Relaxed structures from a DFT study of an ordered monolayer of the amine C12H27N (R-NH2 → RNH2*, R = dodecyl) on bare Ta(110)

They can include metastable forms, forms that only their symmetry keeps from distorting, and reference structures, such as a clean host or a free molecule. Many lattices were held, and may come from another functional. Learned potentials proposed many of the starting structures, and made any amorphous part.

A slab (24 C, 54 H, 2 N and 20 Ta atoms), relaxed in rev-vdW-DF2 with the first 10 atoms held:
100
Lattice="6.6556 5.3786 0 -3.8032 2.6893 0 0 0 42" pbc="T T F"
Ta -1.902 1.345 1
Ta 0.951 1.345 1
Ta 0 4.034 1
Ta 2.852 4.034 1
Ta 1.902 6.723 1
Ta 0 0 3.329
Ta -0.951 2.689 3.329
Ta 1.902 2.689 3.329
Ta 0.951 5.379 3.329
Ta 3.803 5.379 3.329
Ta 0.961 1.356 5.646
Ta 0.003 4.034 5.634
Ta 1.904 6.725 5.637
Ta 4.745 6.71 5.649
Ta 2.846 4.035 5.683
Ta -0.921 2.65 7.841
Ta 0.979 5.368 7.842
Ta -3.783 2.695 7.856
Ta 1.895 2.703 8.122
Ta 3.782 5.387 8.124
H -1.266 3.973 10.276
N 2.191 2.25 10.427
N 4.028 5.5 10.446
H 4.749 6.238 10.499
H 4.508 4.603 10.606
H 3.011 2.789 10.732
H 0.241 1.792 10.994
H 2.02 5.26 11.002
C 2.938 5.718 11.423
C 1.14 2.236 11.464
H 2.757 6.808 11.47
H 0.885 3.282 11.712
H -2.028 3.094 12.402
C 1.545 1.446 12.707
H 3.492 4.066 12.688
C 3.247 5.141 12.802
H -1.317 4.546 13.124
H 4.16 5.615 13.212
H -0.473 1.035 13.357
H 1.169 4.884 13.361
C 0.466 1.437 13.788
C 2.103 5.279 13.808
H 1.913 6.349 14.018
H 0.237 2.477 14.092
H -2.741 2.264 14.721
H 2.598 3.473 14.884
C -2.956 3.308 15.022
C 2.389 4.536 15.113
H -2.009 3.701 15.442
H 3.322 4.934 15.561
H 0.326 4.234 15.699
H 5.481 5.609 15.685
C -0.229 0.628 16.107
C 1.267 4.612 16.147
H -0.447 1.674 16.399
H 1.072 5.67 16.412
H 1.782 2.76 17.139
H 3.208 6.841 17.064
C 1.583 3.815 17.412
C 2.997 7.89 17.351
H -2.712 2.905 17.771
H 2.527 4.193 17.852
H -0.462 3.478 18.038
H 4.773 4.832 18.013
C 5.72 5.226 18.433
C 0.483 3.862 18.472
H -1.147 0.898 18.716
H 0.281 4.915 18.75
H 1.036 2.01 19.446
H 2.495 6.067 19.402
C 0.829 3.061 19.726
C 2.284 7.117 19.683
H 3.232 7.512 20.102
H 1.776 3.449 20.154
H 4.062 4.06 20.35
H -1.202 2.698 20.378
C -0.258 3.098 20.799
C 5.009 4.46 20.765
H 4.796 5.511 21.041
H -0.472 4.15 21.071
H 1.799 5.31 21.743
H 0.33 1.262 21.785
C 1.581 6.36 22.019
C 0.108 2.312 22.058
H 2.525 6.764 22.434
H 1.049 2.718 22.48
H -1.912 1.92 22.71
H 3.371 3.271 22.696
C -0.979 2.338 23.133
C 4.308 3.698 23.105
H -1.209 3.387 23.395
H 4.075 4.747 23.362
H 1.129 4.569 24.14
H -0.363 0.513 24.16
C -0.594 1.565 24.394
C 0.908 5.625 24.367
H 1.815 6.062 24.819
H 0.3 2.003 24.869
H -1.405 1.573 25.139
H 0.113 5.647 25.128

A slab (24 C, 54 H, 2 N and 20 Ta atoms), relaxed in rev-vdW-DF2 with the first 10 atoms held:
100
Lattice="-6.6556 2.6893 0 -0.9508 -5.3786 0 0 0 42" pbc="T T F"
Ta -2.852 -4.034 1
Ta -6.656 -1.345 1
Ta -3.803 -1.345 1
Ta -0.951 -1.345 1
Ta -4.754 1.345 1
Ta -4.754 -2.689 3.329
Ta -1.902 -2.689 3.329
Ta -5.705 0 3.329
Ta -2.852 0 3.329
Ta 0 0 3.329
Ta -3.805 -1.346 5.639
Ta -2.845 -4.023 5.654
Ta -0.945 -1.35 5.66
Ta -6.661 -1.339 5.666
Ta -4.76 1.334 5.657
Ta -4.769 -2.679 7.843
Ta -2.832 -0.018 7.828
Ta -6.653 2.682 7.871
Ta -1.902 -2.694 8.101
Ta -5.711 0.016 8.103
H -4.37 0.267 10.33
H -2.443 -3.999 10.367
N -2.011 -3.06 10.427
N -5.401 0.23 10.464
H -1.045 -3.193 10.747
H -6.389 -3.089 10.686
H -5.598 -0.65 10.961
H -3.833 -2.304 11.084
H -2.512 -1.13 11.066
H -0.279 -1.189 11.16
C -5.838 1.412 11.239
C -2.763 -2.175 11.337
C -5.39 1.426 12.697
H -4.284 1.45 12.747
C -2.499 -2.415 12.822
H -1.406 -2.423 13.002
H -6.585 -1.821 12.998
H -2.866 -3.415 13.125
H -5.696 0.484 13.196
H -2.833 -0.338 13.275
H -0.42 -0.082 13.367
C -6.923 -2.767 13.468
H -4.24 -1.362 13.567
C -3.139 -1.324 13.679
C -6.548 -2.763 14.95
H -5.446 -2.754 15.053
C -2.774 -1.379 15.161
H -1.672 -1.381 15.267
H -6.805 -0.639 15.267
H -5.932 1.665 15.412
H -3.018 0.741 15.48
H -1.588 -4.289 15.626
H -3.121 -2.334 15.603
C -7.14 -1.59 15.728
H -4.457 -0.209 15.855
C -3.354 -0.206 15.949
C -6.767 -1.592 17.211
H -5.665 -1.596 17.313
C -2.967 -0.198 17.426
H -1.863 -0.2 17.516
H -7.004 0.535 17.51
H -4.151 -3.446 17.706
H -7.112 -2.537 17.675
H -1.791 -3.099 17.89
H -3.308 -1.138 17.903
C -0.687 -3.097 17.984
H -4.64 0.992 18.103
C -3.536 0.994 18.191
C -6.958 -0.396 19.463
H -5.855 -0.398 19.557
H -0.534 -0.955 19.747
C -3.142 1.017 19.667
H -2.99 -4.356 19.753
H -4.335 -2.232 19.936
H -7.298 -1.337 19.939
H -1.977 -1.894 20.136
C -0.874 -1.894 20.228
H -3.475 0.078 20.151
H -5.772 -3.176 20.331
C -4.669 -3.169 20.425
C -0.487 -1.872 21.707
H -6.04 0.808 21.8
C -4.287 -3.129 21.904
H -3.184 -3.132 22.002
H -0.697 0.26 21.982
H -4.508 -0.995 22.129
H -0.836 -2.804 22.193
H -2.149 -0.661 22.37
H -3.685 1.324 22.403
H -5.959 -1.914 22.52
C -1.048 -0.672 22.466
C -4.86 -1.915 22.633
C -0.657 -0.665 23.943
C -4.492 -1.864 24.114
H -6.218 2.06 24.064
H -3.399 -1.819 24.251
H -1.013 -1.576 24.451
H -1.081 0.202 24.474
H -4.853 -2.761 24.645
H -4.929 -0.984 24.611

A slab (24 C, 54 H, 2 N and 20 Ta atoms), relaxed in rev-vdW-DF2 with the first 10 atoms held:
100
Lattice="6.6556 5.3786 0 -3.8032 2.6893 0 0 0 42" pbc="T T F"
Ta -1.902 1.345 1
Ta 0.951 1.345 1
Ta 0 4.034 1
Ta 2.852 4.034 1
Ta 1.902 6.723 1
Ta 0 0 3.329
Ta -0.951 2.689 3.329
Ta 1.902 2.689 3.329
Ta 0.951 5.379 3.329
Ta 3.803 5.379 3.329
Ta 0.96 1.36 5.645
Ta 0 4.035 5.633
Ta 1.901 6.722 5.635
Ta 2.847 4.038 5.676
Ta 4.745 6.708 5.65
Ta -3.782 2.685 7.84
Ta -0.923 2.655 7.842
Ta 0.975 5.364 7.849
Ta 1.898 2.706 8.119
Ta 3.767 5.377 8.133
H 5.119 5.885 10.303
N 2.148 2.252 10.407
H -0.624 4.892 10.433
N 4.14 5.556 10.439
H -1.995 3.966 10.454
H 4.197 4.598 10.807
H 3.378 7.444 10.89
H 1.618 4.125 11.184
C 3.462 6.458 11.392
C 1.619 3.07 11.518
H 2.429 6.094 11.542
H 0.559 2.789 11.665
H -1.413 1.577 12.479
H 3.486 3.173 12.586
C 4.225 6.576 12.708
C 2.429 2.909 12.803
H -1.358 4.533 13.106
H 4.371 5.565 13.138
H -3.23 3.115 13.339
H 1.835 4.824 13.62
C 3.581 7.48 13.759
C 1.928 3.773 13.959
H 2.574 7.1 14.02
H 0.905 3.457 14.244
H -1.211 2.572 14.742
H 3.864 4.034 14.886
C -2.213 2.187 15.02
C 2.844 3.716 15.182
H 4.617 6.542 15.406
H 2.945 2.666 15.519
H 0.856 1.395 15.779
H 2.237 5.625 16.005
C -2.779 3.052 16.145
C 2.369 4.581 16.349
H -3.775 2.67 16.444
H 1.366 4.242 16.675
H -0.858 3.454 17.051
H 4.327 4.903 17.21
C -1.854 3.081 17.363
C 3.327 4.556 17.54
H -1.686 2.044 17.714
H 3.47 3.51 17.875
H 1.271 2.279 18.186
H 2.704 6.451 18.385
C 1.442 1.24 18.529
C 2.862 5.407 18.72
H 0.452 0.863 18.856
H 1.87 5.048 19.062
H -0.412 4.309 19.387
H 4.825 5.764 19.556
C -1.401 3.933 19.719
C 3.838 5.391 19.896
H -1.228 2.891 20.052
H 4.008 4.345 20.217
H 1.738 3.121 20.572
H 3.191 7.264 20.773
C 1.917 2.079 20.903
C 3.369 6.218 21.092
H 0.932 1.698 21.24
H 2.387 5.837 21.435
H 0.067 5.161 21.75
H -1.326 1.225 21.925
C -0.915 4.767 22.083
C 4.353 6.202 22.262
H -0.726 3.724 22.403
H 4.547 5.154 22.563
H 2.208 3.936 22.954
H -2.989 2.662 23.168
C 2.397 2.895 23.279
C 3.87 6.998 23.475
H 1.419 2.5 23.61
H 2.9 6.587 23.813
H 0.554 5.982 24.153
H -0.819 2.026 24.33
C 3.374 2.891 24.454
C -1.792 1.605 24.636
H -0.265 4.557 24.832
H 5.045 5.956 24.991
H 3.005 3.503 25.292
H -2.158 2.196 25.491

A slab (12 C, 27 H, 1 N and 12 Ta atoms), relaxed in rev-vdW-DF2 with the first 6 atoms held:
52
Lattice="4.754 2.6893 0 -3.8032 2.6893 0 0 0 42" pbc="T T F"
Ta -1.902 1.345 1
Ta 0.951 1.345 1
Ta 0 4.034 1
Ta 0 0 3.329
Ta -0.951 2.689 3.329
Ta 1.902 2.689 3.329
Ta 0.96 1.352 5.646
Ta 0.003 4.035 5.656
Ta 2.843 4.017 5.678
Ta 0.022 0.03 7.856
Ta -0.943 2.694 7.861
Ta 1.87 2.643 8.132
N 2.099 2.927 10.44
H 2.493 3.882 10.356
H 2.885 2.321 10.709
H 0.118 3.303 10.987
H 0.333 0.872 11.188
C 1.029 2.895 11.465
C 0.731 1.505 12.007
H 1.675 1.035 12.341
H 1.307 3.555 12.308
H -1.162 2.103 12.87
H 3.533 2.351 13.11
C -0.236 1.591 13.191
C 4.142 2.941 13.822
H 0.212 2.239 13.969
H 1.256 5.038 14.001
H 2.213 1.269 15.031
H 2.508 3.748 14.998
C 3.385 3.088 15.142
C 2.92 1.756 15.732
H -0.016 3.759 15.808
H -0.722 0.92 15.874
H 1.402 2.578 17.042
H -2.719 2.767 17.028
C 2.269 1.892 17.108
H -1.12 2.556 17.747
C -1.985 3.248 17.704
H 2.983 2.379 17.801
C 1.215 0.696 19.102
H 0.352 1.39 19.063
H 0.964 4.272 19.057
H 2.579 4.046 19.731
C 1.721 4.746 19.713
H 1.954 1.178 19.771
H 4.097 2.893 21.104
H -0.043 3.057 21.1
C 1.152 4.885 21.126
C 0.716 3.55 21.729
H -2.844 2.669 21.777
H 1.57 2.856 21.816
H 0.287 3.679 22.735

A slab (12 C, 27 H, 1 N and 12 Ta atoms), relaxed in rev-vdW-DF2 with the first 6 atoms held:
52
Lattice="4.754 2.6893 0 -3.8032 2.6893 0 0 0 42" pbc="T T F"
Ta -1.902 1.345 1
Ta 0.951 1.345 1
Ta 0 4.034 1
Ta 0 0 3.329
Ta -0.951 2.689 3.329
Ta 1.902 2.689 3.329
Ta -1.893 1.352 5.649
Ta 0.955 1.346 5.656
Ta -0.009 4.018 5.676
Ta -3.792 2.684 7.86
Ta 1.922 2.717 7.86
Ta -0.971 2.652 8.129
N -0.797 2.857 10.445
H -0.102 3.62 10.428
H -0.024 0.912 10.691
H -1.683 3.271 10.762
C -0.373 1.744 11.337
H 2.423 3.595 11.593
H 0.483 2.078 11.954
C -1.493 1.244 12.236
H 0.285 4.643 12.502
H -1.877 2.076 12.859
C 3.742 2.793 13.135
H 1.798 1.947 13.574
H -0.121 0.441 13.701
C 2.696 2.285 14.126
H -0.263 2.994 14.361
H 2.358 3.121 14.767
C -0.594 3.832 15.004
H -2.528 2.981 15.469
H 0.311 4.169 15.547
C -1.625 3.324 16.011
H -0.788 1.341 16.264
H 1.844 1.476 16.649
C -1.112 2.189 16.898
H -0.205 2.526 17.436
H 1.699 4.054 17.375
C -2.148 1.704 17.912
H 3.401 2.398 18.202
H -2.472 2.559 18.536
C 3.103 3.267 18.819
H -0.731 0.908 19.339
H 1.139 2.523 19.33
C 2.065 2.832 19.854
H -0.996 3.511 20.148
H 1.781 3.705 20.473
C 2.527 1.696 20.766
H 0.544 0.95 21.292
H 3.45 2.003 21.292
C 1.468 1.29 21.79
H 1.199 2.139 22.44
H -1.983 3.159 22.437

A slab (12 C, 27 H, 1 N and 12 Ta atoms), relaxed in rev-vdW-DF2 with the first 6 atoms held:
52
Lattice="4.754 2.6893 0 -3.8032 2.6893 0 0 0 42" pbc="T T F"
Ta -1.902 1.345 1
Ta 0.951 1.345 1
Ta 0 4.034 1
Ta 0 0 3.329
Ta -0.951 2.689 3.329
Ta 1.902 2.689 3.329
Ta 0.952 1.348 5.655
Ta -1.896 1.354 5.665
Ta -0.008 4.022 5.658
Ta 1.89 2.71 7.868
Ta 0.933 5.367 7.852
Ta -0.942 2.694 8.119
H -2.059 2.239 10.537
N -1.133 2.689 10.45
H 2.108 1.995 10.688
H -0.435 2.002 10.77
H -0.032 4.327 11.139
C -1.065 3.945 11.226
H 1.268 0.731 12.728
C -1.51 3.842 12.682
H 1.692 3.227 12.752
H -0.861 3.136 13.237
H 3.342 2.939 13.318
C 2.311 2.529 13.352
H 0.79 2.103 14.832
C 1.813 2.53 14.796
H 1.169 4.597 14.809
H -1.931 1.664 15.382
H 2.442 1.854 15.407
C 1.802 3.924 15.423
H -0.292 0.629 16.872
H 0.283 3.51 16.91
C 1.305 3.941 16.868
H -2.44 3.078 17.443
C -3.462 2.648 17.487
H 1.938 3.271 17.482
H -0.789 2.049 18.942
C 4.601 2.668 18.933
H 3.579 2.241 18.978
H 0.866 1.798 19.507
H 1.43 4.685 19.545
C -0.157 1.375 19.554
C -0.646 1.399 21.002
H -1.24 3.478 21.014
H 3.077 3.682 21.051
H -0.024 0.714 21.612
C -0.621 2.795 21.626
H 0.41 3.194 21.575
C -1.107 2.813 23.074
H -2.14 2.432 23.151
H -1.095 3.831 23.495
H -0.473 2.178 23.713

A slab (24 C, 54 H, 2 N and 28 Ta atoms), relaxed in rev-vdW-DF2 with the first 14 atoms held:
108
Lattice="-9.5081 2.6893 0 -0.9508 -5.3786 0 0 0 42" pbc="T T F"
Ta -2.852 -4.034 1
Ta -9.508 -1.345 1
Ta -6.656 -1.345 1
Ta -3.803 -1.345 1
Ta -0.951 -1.345 1
Ta -7.606 1.345 1
Ta -4.754 1.345 1
Ta -7.606 -2.689 3.329
Ta -4.754 -2.689 3.329
Ta -1.902 -2.689 3.329
Ta -8.557 0 3.329
Ta -5.705 0 3.329
Ta -2.852 0 3.329
Ta 0 0 3.329
Ta -9.516 -1.349 5.644
Ta -3.806 -1.346 5.649
Ta -7.599 1.35 5.648
Ta -2.857 -4.023 5.666
Ta -6.649 -1.334 5.688
Ta -0.954 -1.349 5.656
Ta -4.749 1.337 5.652
Ta -8.55 -0.009 7.845
Ta -7.625 -2.687 7.89
Ta -4.785 -2.701 7.856
Ta -2.849 -0.02 7.855
Ta -0.014 -0.028 7.867
Ta -1.874 -2.676 8.111
Ta -5.677 0.083 8.146
N -1.894 -2.925 10.411
H -6.71 -0.851 10.381
H -2.71 -3.555 10.464
N -5.92 -0.186 10.458
H -1.064 -3.507 10.6
H -5.105 -0.75 10.74
H -0.22 -0.738 10.855
H -2.675 -1.056 10.956
H -6.918 1.573 11.024
H -5.446 -3.289 11.116
C -2.008 -1.823 11.399
C -6.217 0.85 11.483
C -0.673 -1.193 11.759
C -5.913 -3.818 11.973
H -9.474 0.711 12.094
H -2.486 -2.205 12.32
H -6.73 0.38 12.346
H -4.222 0.81 12.318
H -2.53 -4.764 12.53
H -9.546 -1.656 12.47
H -6.958 -2.096 12.777
H -4.517 -1.55 12.845
C -0.859 -0.158 12.869
C -6.22 -2.849 13.119
C -10.028 -2.17 13.327
H -9.306 -2.941 13.655
C -4.977 -2.142 13.659
H -1.335 -0.643 13.743
H -6.712 -3.402 13.944
H -4.222 -2.902 13.945
H -1.5 -3.109 14.143
H -8.528 0.067 14.136
C -0.762 -3.869 14.468
H -3.517 0.048 14.539
H -5.985 -0.455 14.569
C -5.239 -1.223 14.853
C -9.01 -0.478 14.972
H -1.238 -4.405 15.312
H -8.276 -1.236 15.303
C -3.974 -0.531 15.365
H -3.225 -1.298 15.649
H -5.701 -1.806 15.674
H -0.525 -1.443 15.793
H -7.565 1.771 15.82
C -9.289 0.493 16.121
H -3.468 -3.686 16.214
H -4.973 1.162 16.269
C -4.22 0.401 16.552
C -8.043 1.206 16.646
C -3.907 -4.272 17.046
H -9.769 -0.06 16.952
H -7.299 0.453 16.967
H -2.194 0.349 17.319
H -4.669 -0.175 17.386
H -10.054 -2.485 17.489
H -7.591 -1.913 17.519
C -8.342 2.154 17.808
H -2.482 -2.019 17.895
H -4.925 -2.6 17.965
C -4.155 -3.347 18.238
C -8.065 -2.486 18.342
H -8.804 1.58 18.633
H -7.308 -3.221 18.675
C -2.901 -2.621 18.724
H -2.122 -3.365 18.984
H -4.585 -3.933 19.074
H -9.149 -0.805 19.158
H -6.672 -0.218 19.234
C -8.392 -1.537 19.496
H -1.477 -0.356 19.599
H -3.934 -0.976 19.672
C -3.151 -1.714 19.93
C -7.166 -0.799 20.032
H -8.868 -2.112 20.313
H -6.421 -1.505 20.434
C -1.894 -0.986 20.403
H -1.11 -1.702 20.703
H -3.565 -2.319 20.758
H -7.432 -0.098 20.839
H -2.1 -0.334 21.266

A slab (24 C, 54 H, 2 N and 28 Ta atoms), relaxed in rev-vdW-DF2 with the first 14 atoms held:
108
Lattice="8.5572 8.0679 0 -3.8032 2.6893 0 0 0 42" pbc="T T F"
Ta -1.902 1.345 1
Ta 0.951 1.345 1
Ta 0 4.034 1
Ta 2.852 4.034 1
Ta 1.902 6.723 1
Ta 4.754 6.723 1
Ta 3.803 9.412 1
Ta 0 0 3.329
Ta -0.951 2.689 3.329
Ta 1.902 2.689 3.329
Ta 0.951 5.379 3.329
Ta 3.803 5.379 3.329
Ta 2.852 8.068 3.329
Ta 5.705 8.068 3.329
Ta 0.956 1.347 5.623
Ta 0.008 4.043 5.671
Ta 2.853 4.038 5.656
Ta 1.896 6.721 5.658
Ta 4.753 6.727 5.652
Ta 3.8 9.407 5.652
Ta 6.647 9.403 5.68
Ta -3.787 2.689 7.846
Ta -0.943 2.7 7.872
Ta 1.909 2.682 7.87
Ta 3.814 5.391 7.865
Ta 2.853 8.061 7.869
Ta 0.945 5.373 8.116
Ta 5.673 8.065 8.123
N 1.09 5.457 10.44
N 6.025 8.134 10.42
H 6.994 8.491 10.352
H 1.936 6.042 10.5
H 1.379 3.37 10.633
H 0.305 6.054 10.733
H 6.089 7.158 10.733
H 5.052 9.92 10.914
H 3.343 8.064 11.042
C 1.192 4.24 11.294
H -0.939 3.953 11.407
C 5.277 8.954 11.406
C 4.015 8.271 11.904
H 2.058 4.339 11.974
H 4.49 6.147 11.969
C -0.074 3.997 12.101
H 0.024 1.846 12.189
H 5.928 9.164 12.274
H 3.494 8.985 12.57
C 4.272 6.974 12.678
H -0.248 4.852 12.786
C 0.018 2.697 12.901
H 2.175 6.493 12.971
H 5.175 7.091 13.308
H -2.086 2.671 13.41
H 0.989 2.653 13.433
C 3.099 6.583 13.577
H 3.498 4.453 13.659
H 7.522 8.426 13.823
C -1.113 2.519 13.913
H 2.906 7.41 14.289
C 3.327 5.293 14.362
C -1.086 1.152 14.598
H -1.05 3.316 14.68
H 1.226 4.902 14.714
H 5.337 9.014 14.91
H 4.26 5.383 14.951
H -0.151 1.053 15.184
H 2.459 2.808 15.334
C 2.167 4.95 15.296
H 6.433 6.795 15.459
C 6.271 8.954 15.505
H 2.029 5.779 16.02
C 2.357 3.64 16.059
C 6.342 7.602 16.215
H -2.362 1.691 16.262
H 0.255 3.336 16.465
H 4.211 7.341 16.517
H 3.313 3.672 16.617
H 7.271 7.554 16.816
C 1.211 3.334 17.022
H -2.33 3.878 17.009
H 5.302 5.157 17.117
C 5.142 7.316 17.118
C 1.36 2.001 17.755
H 1.128 4.154 17.762
C 5.24 5.981 17.856
H 5.041 8.133 17.859
H -0.757 1.708 18.081
H 3.12 5.762 18.241
H -1.506 4.69 18.344
H 6.189 5.946 18.425
H 5.168 10.294 18.601
C 0.179 1.681 18.671
C 4.071 5.723 18.806
H 0.422 6.257 18.797
C 0.297 0.326 19.369
H 0.078 2.478 19.433
C 4.171 4.385 19.542
H 4.016 6.545 19.548
H 6.717 8.078 19.678
H -2.578 2.991 19.968
H 2.04 4.155 19.964
H 1.321 7.038 20.1
C 7.655 8.068 20.259
C 3.005 4.132 20.497
H 3.949 9.764 20.725
H 3.091 3.152 20.992
H -1.007 0.741 21.068
H 2.965 4.902 21.285

A slab (24 C, 54 H, 2 N and 28 Ta atoms), relaxed in rev-vdW-DF2 with the first 14 atoms held:
108
Lattice="0 8.0679 0 -6.6556 2.6893 0 0 0 42" pbc="T T F"
Ta -1.902 1.345 1
Ta -5.705 4.034 1
Ta -2.852 4.034 1
Ta 0 4.034 1
Ta -3.803 6.723 1
Ta -0.951 6.723 1
Ta -4.754 9.412 1
Ta 0 0 3.329
Ta -3.803 2.689 3.329
Ta -0.951 2.689 3.329
Ta -4.754 5.379 3.329
Ta -1.902 5.379 3.329
Ta -5.705 8.068 3.329
Ta -2.852 8.068 3.329
Ta -1.904 1.354 5.657
Ta -5.709 4.036 5.68
Ta -2.855 4.029 5.653
Ta 0 4.027 5.652
Ta -3.824 6.71 5.658
Ta -0.934 6.736 5.652
Ta -4.758 9.421 5.65
Ta -1.841 5.381 7.829
Ta -2.888 8.075 7.835
Ta -3.835 2.7 7.893
Ta -0.929 2.687 7.915
Ta -5.7 8.058 7.885
Ta -0.003 0.033 8.132
Ta -4.795 5.349 8.128
H -3.441 6.24 10.296
H -3.451 4.597 10.38
N -4.071 5.426 10.394
H -2.391 8.122 10.371
H -0.018 6.869 10.505
N -0.29 7.863 10.453
H -6.196 3.019 10.905
H -6.478 6.721 11.1
C -1.591 8.079 11.145
H -1.386 2.149 11.283
H -5.034 7.651 11.508
H -3.746 1.697 11.713
C -4.787 5.516 11.686
H -5.425 4.621 11.79
C -5.634 6.772 11.816
H -1.811 7.22 11.804
C -1.642 1.298 11.948
C -3.036 1.504 12.543
H -4.053 5.481 12.518
H -1.316 5.273 12.749
H -0.886 1.264 12.758
H -3.369 8.632 13.027
H -2.803 3.585 13.091
H -6.61 9.055 13.054
C -6.133 6.955 13.248
H -5.236 2.986 13.404
C -0.442 5.437 13.41
C -3.106 2.632 13.568
H -6.634 6.028 13.588
H -5.267 7.099 13.926
C -4.489 2.787 14.199
H -2.363 2.444 14.369
H -2.799 6.588 14.378
H -1.468 7.718 14.664
H -4.788 9.893 14.659
H -4.244 4.853 14.799
C -0.916 5.631 14.849
C -1.916 6.772 15.024
H -0.029 1.567 15.055
H -1.37 4.69 15.214
C -4.562 3.893 15.25
H -0.037 5.816 15.499
C -5.951 4.061 15.863
H -4.278 7.875 16.029
H -3.83 3.679 16.054
H -6.263 3.109 16.334
H -2.959 9.022 16.305
H -5.716 6.138 16.419
C -2.376 6.944 16.472
H -1.493 2.877 16.683
C -3.392 8.069 16.667
H -2.811 5.991 16.832
C -6.03 5.188 16.892
H -1.493 7.136 17.113
C -0.768 2.672 17.496
H -5.301 4.995 17.704
H -5.741 9.176 17.703
H -1.088 1.718 17.955
H -4.407 2.242 17.952
H -0.552 4.746 18.071
C -3.839 8.231 18.119
H -2.977 4.117 18.338
C -4.843 9.364 18.325
C -0.852 3.788 18.536
H -4.276 7.28 18.479
H -2.951 8.416 18.756
C -2.245 3.937 19.149
H -0.117 3.594 19.342
H -0.473 7.917 19.377
H -2.538 2.978 19.615
H -5.738 3.604 19.684
H -2.084 6.034 19.728
C -5.268 9.543 19.783
C -6.216 2.656 19.986
H -5.748 8.613 20.138
C -2.339 5.061 20.179
H -4.367 9.68 20.409
H -3.354 5.143 20.599
H -6.528 2.755 21.037
H -1.644 4.889 21.018
